DFT results

Ba2YCu3O8 [P4/mmm], at 8 GPa by r2SCAN meta-GGA → density of states within about 0.4 eV of the Fermi energy 0.407 states/eV per atom
BaO6Ru2Sr [#44], ε_[010] = +3%, uniaxial by AM05 → density of states within about 0.2 eV of the Fermi energy 0.808 states/eV per atom, spin polarisation near the Fermi level 1.85 %, maximum site-projected spin moment 0.671 μB
La4O9Y2 [#146] by DFT (PBEsol) → volume per atom 15.1 A^3/atom
BiSn [#225], uniaxially strained by +2% along [110], zero transverse strain by PBE+D3(BJ) → energy relative to the unstrained structure 3.097 meV per atom, σ (uniaxial, tension positive) 1.512 GPa
zinc metagermanate ilmenite, ε_[1-100] = +1%, uniaxial by DFT (PBE) → volume per atom 10.4 A^3/atom
ordered Sn0.125Si0.875C [#160] by PET-OMat-S+D3(BJ) (machine-learned potential) → enthalpy of formation -0.11 eV per atom
O8Ti3W [#21] by SevenNet-0 (machine-learned potential) → Voigt–Reuss–Hill shear modulus 39.19 GPa, Hill-averaged Young's modulus 108.8 GPa
AsGa4P2Sb [#8], strained +0.75% in shear between [100] and [010] by PET-MAD-S 1.6 (machine-learned potential) → energy relative to the unstrained structure 0.152 meV per atom, shear stress 0.265 GPa